Calculated properties

At the DFT-r2SCAN level, a neutral C antisite on the N site (site 3 of 3) in Zr4VC2N3 [Imm2] (30-atom host supercell, chemical potentials taken from the elemental phases) shows an E_form of 1.69 eV.
According to DFT-PBEsol, La5Cu4Zn [P4/mmm] has a compression modulus of 58 GPa.
At the PBEsol+D3 level, the (10-10) surface plane of Ca2Cu4SiGe [P-3m1] (d_slab = 3.5 Å) (remark: doubtful) shows a work function φ of 3.54 eV.
At the r²SCAN+D3(BJ) level, C at the Se position in cinnabar-type mercury(II) selenide (1/12 substitution) shows a unit-cell edge length a of 4.201 Å, a lattice constant c of 9.664 Å, an average distance from the dopant site to its 2 nearest neighbors of 2.135 Å and a per-atom volume change ΔV/V_0 of -6.068 %.